formula	space group	functional	CIE 1976 lightness	CIE 1976 a* coordinate	yellowness (b*)	chroma in the CIE L*a*b* colour space
monoclinic Zr4NS5	C2/m, #12	r²SCAN	72	4	9	10
tetragonal Mg2AgGe2	P4/mbm, #127	r²SCAN	76	3	-7	8